DFT results

Task: estimate the HSEsol result for Ba2CN2Br2 (010) (space group No. 12) (slab thickness = 11.5 Å) (remark: doubtful: it includes the strain energy of another functional's geometry).
Answer: specific surface energy 0.34 J m-2